DFT results

## GaMoO₃ (001) surface [#15], 7.8 Å thick film
r2SCAN meta-GGA results
remark: not the ground state; doubtful
ionization potential: 4.04 eV

## I₂O₄Pb₃Te (010) surface [#38], 11.4 Å thick film
DFT (PBEsol) results
ionization potential: 6.37 eV

## ScOBr [Pmmn], sheet, 1 layer
r²SCAN+D3(BJ) results
ionization potential: 7.61 eV

## Cs₂H₆Si (11-20) surface [#164], 11.5 Å thick film
EV93 results
ionization potential: 3.57 eV

## Al₂GaO₆Sc (10-10) surface [#164], 5.4 Å thick film
r2SCAN meta-GGA results
ionization potential: 6.65 eV

## Al₃GaPSb₃ (11-20) surface [#160], 6.4 Å thick film
r2SCAN meta-GGA results
ionization potential: 5.26 eV

## BaMgO₅Y₂ (100) surface [#71], 7.5 Å thick film
vdW-DF-cx results
ionization potential: 3.90 eV

## As₂Ga₅P₃ (010) surface [#8], 3.9 Å thick film
r²SCAN+D3(BJ)-ATM results
ionization potential: 5.68 eV

## As₂Li₃Y, (10-10) thin film, around 11 Å in thickness, indices relative to the ordered structure's axes, outermost Li exchanged for Na
r2SCAN meta-GGA results
ionization potential: 3.03 eV

## F₆MnNaRb₂, (100) thin film, approximately 12 Å thick, with Cl on the outermost F sites
HSE06 hybrid DFT results
ionization potential: 6.59 eV

## NaLaTiO4 [P4/nmm], (100) surface, 7.5 Å film
r2SCAN meta-GGA results
ionization potential: 5.22 eV

## Mo₂STe₃ [#31], two-dimensional structure, 1 monolayer
DFT-LDA results
remark: doubtful
ionization potential: 4.93 eV

## Hf₃S₃Se₂Te, Te_S× defect in a sheet, cell size N_atoms = 36
DFT (PBEsol) results
ionization potential: 5.24 eV

## InSe2 [C2/m], sheet, 3 layers
r²SCAN+D3(BJ) results
ionization potential: 5.85 eV

## Al₂AsGa₂P₃ (11-20) surface [#156], 5.8 Å thick film
r2SCAN meta-GGA results
ionization potential: 5.86 eV

## Pt₂SSe₃, two-dimensional structure
r²SCAN+rVV10 results
remark: doubtful
ionization potential: 6.20 eV